{"formula": "Hg3TiS2Cl6", "sg": "P-3m1, #164", "xc": "r2SCAN+rVV10", "heat of formation [eV per atom]": -1.12}
{"formula": "Li3BF2", "sg": "P-6m2, #187", "xc": "r2SCAN+rVV10", "computed energy band gap [eV]": 0.21}
{"formula": "CeCo2P2", "sg": "I4/mmm, #139", "xc": "r2SCAN", "largest atomic magnetic moment [μ_B]": 1.05, "magnetic polarization J [T]": 0.00, "magnitude of the spin polarisation of the Fermi-level density of states [%]": 0.0}
{"formula": "AlThTaO6", "sg": "Cm, #8", "xc": "HSE06", "computed energy band gap [eV]": 5.37}
{"formula": "PaCI", "sg": "P4/nmm", "xc": "r2SCAN with spin-orbit coupling", "r2SCAN spin splitting at the valence band maximum [meV]": 0.000, "r2SCAN Rashba coefficient αR at the valence band maximum [eV Å]": 0.00, "r²SCAN spin-splitting energy ΔE at the CBM [meV]": 0.000, "r2SCAN Rashba coefficient αR at the CBM [eV Å]": 0.00, "r2SCAN VBM valley splitting [meV]": 0.000}
{"formula": "Ti2GeO6", "sg": "C2, #5", "xc": "HSE06", "mean atomic volume [Å^3/atom]": 14.9}
{"formula": "Ca5SiSb2", "sg": "P-3m1, #164", "xc": "r2SCAN+rVV10", "density ρ [g cm⁻³]": 2.91, "E_hull (compound itself excluded from the hull) [meV per atom]": 225, "cohesive energy [eV per atom]": 3.47}
{"formula": "TaW6Os2Ga", "sg": "R3m, #160", "xc": "r2SCAN", "mean atomic volume [Å^3/atom]": 15.5}
{"formula": "cobalt oxyhydroxide", "sg": "R3m, #160", "xc": "PBEsol", "density ρ [g cm⁻³]": 5.05, "experiment": "CoO(OH) (R-3m): density = 4.72 g/cm³"}
{"formula": "Sr2CeF8", "sg": "I-42m, #121", "xc": "HSE06", "computed energy band gap [eV]": 4.97}
{"formula": "Ta2WC3", "sg": "P63/mmc", "case": "no spin", "xc": "r2SCAN", "density ρ [g cm⁻³]": 14.89, "cohesive energy [eV per atom]": 8.20, "electronic density of states at the Fermi level N(EF) [per eV per atom]": 0.23}
{"formula": "Ba2Mn3Sb2O2", "sg": "I4/mmm, #139", "case": "double counting: following, kelvin: 600", "xc": "PBEsol+DMFT at 600 K, paramagnetic", "paramagnetic DFT+DMFT gap [eV]": 1.4, "largest long-lived local moment of the paramagnet along a single axis from dynamical mean-field theory [μ_B]": 4.8, "maximum instantaneous local moment along a single axis (DMFT) [μ_B]": 4.83}
{"formula": "Ba3Dy2O6", "sg": "R-3c, #167", "xc": "HSE06", "mean atomic volume [Å^3/atom]": 17.9}
{"formula": "La8Ru3I4", "sg": "R-3m", "xc": "r2SCAN+rVV10", "density ρ [g cm⁻³]": 6.47, "cohesive energy [eV per atom]": 4.88, "electronic density of states at the Fermi level N(EF) [per eV per atom]": 0.532}
{"formula": "alpha-SnS", "sg": "Pnma", "xc": "rev-vdW-DF2", "heat of formation [eV per atom]": -0.54, "experiment": "formation enthalpy = -100 kJ/mol (298 K)"}
{"formula": "TiMnH4", "sg": "P4/mmm", "xc": "PBEsol", "heat of formation [eV per atom]": -0.32}